First-principles data

neighbouring Se vacancies within a single Se atomic plane of free-standing monolayer 1T-SnSe2 was studied in HSE06 hybrid DFT (remark: a shallow level, mostly set by the cell's size; depends on the cell's size; such values missed their lab check), where its (2+/+) defect level above the top of the valence band equals 0.68 eV, its (2+/+) defect level below the bottom of the conduction band equals 0.84 eV and its (+2/+1) transition level referenced to vacuum equals -5.90 eV.
the conversion of adsorbed WO2Cl2 and adsorbed SiH3 into adsorbed WO2Cl and adsorbed SiH3Cl on Si-terminated tetragonal WSi2(112) was studied in rev-vdW-DF2 (remark: this method puts whole depositions too far uphill), where its ΔE of reaction with adsorbates at infinite separation equals 0.43 eV.
Within r2SCAN+rVV10, a free-standing wurtzite (P6_3mc) GaN(11-20) slab with 16 cation layers (nothing adsorbed on either face) (remark: this method missed its lab check) is found to have a deviation of the cation interplanar spacing d_1,2 from its bulk value (planes indexed from the surface, averaged over the two film surfaces) of -16.0 %, a deviation of the cation interplanar spacing d_2,3 from its bulk value (planes indexed from the surface, averaged over the two film surfaces) of 4.0 %, a deviation of the cation interplanar spacing d_3,4 from its bulk value (planes indexed from the surface, averaged over the two film surfaces) of -1.3 %, a deviation of the cation interplanar spacing d_4,5 from its bulk value (planes indexed from the surface, averaged over the two film surfaces) of 0.3 %, a deviation of the cation interplanar spacing d_5,6 from its bulk value (planes indexed from the surface, averaged over the two film surfaces) of -0.2 % and a deviation of the cation interplanar spacing d_6,7 from its bulk value (planes indexed from the surface, averaged over the two film surfaces) of -0.1 %.
Within RPBE on rescaled r2SCAN geometries, a free-standing (110) nanofilm (thickness 3.04 nm) of NiAl (space group No. 221) (15 atomic layers thick, top surface covered by an ordered fluorine overlayer at 8.6 atoms nm⁻², T = 300 K, current ∥ [1-10]) (remark: not checked against measurements) is found to have a ballistic conductance per width G/W at -0.2 eV relative to the Fermi level of 33.5 G₀/nm, a ballistic conductance per width G/W at -0.1 eV relative to the Fermi level of 33.5 G₀/nm, a ballistic conductance per width G/W at +0.1 eV relative to the Fermi level of 32.5 G₀/nm and a ballistic conductance per width G/W at +0.2 eV relative to the Fermi level of 33.2 G₀/nm.
SiC (space group No. 186) (4H, uniaxial tensile stress along [10-10]) was studied in r2SCAN meta-GGA, where its lateral strain in the [-12-10] direction at 15% elongation equals -1.3 %, its lateral strain in the [-12-10] direction at 17.5% elongation equals -1.3 %, its lateral strain in the [-12-10] direction at 18.8% elongation equals -1.3 % and its lateral strain in the [-12-10] direction at 20% elongation equals -1.3 %.
Within r2SCAN+rVV10, ferroelectric t-BaTiO3(001) (P4mm) between (001)-oriented palladium plates with no voltage across them (17 cation planes thick, ending in TiO2, fcc Pd strained to fit the film, abrupt single-domain model, at the interface that the polarization points toward) (remark: not checked against measurements) is found to have an areal density of O(film)–Pd(electrode) contacts of 12.7 per nm², a d_min(O_film–Pd_electrode) of 2.14 angstrom, an average length of interfacial contacts between O atoms of the film and Pd atoms of the electrode of 2.14 angstrom, an areal density of Ti(film)–Pd(electrode) contacts of 25.4 per nm², a d_min(Ti_film–Pd_electrode) of 2.85 angstrom and an average length of interfacial contacts between Ti atoms of the film and Pd atoms of the electrode of 2.85 angstrom.
Within r2SCAN+rVV10 + spin-orbit coupling, an adatom of Cr on free-standing monolayer 2H-WS2 (remark: such values missed their lab check) is found to have a (+/0) defect level above the top of the valence band of 0.94 eV, a (+/0) defect level below the bottom of the conduction band of 0.77 eV and a (+1/0) transition level referenced to vacuum of -4.78 eV.
An O atom (bonded to 2 In and 2 Zn; 2.86 Å from the defect) at an O vacancy holding two H (charge 0; as two H on metals; the missing O was bonded to 2 Ga and 1 Zn; nearest metals Zn at 1.8 Å, Ga at 2.0 Å, Ga at 2.2 Å, In at 3.6 Å and Zn at 3.7 Å) in InGaZnO4 (amorphous, quench rate = 270 K/ps) was studied in HSE06 on r2SCAN geometries (remark: such values missed their lab check; a learned potential made the glass; includes a lasting rearrangement of the glass), where its ¹⁷O quadrupole coupling constant (C_Q) equals -2.88 MHz.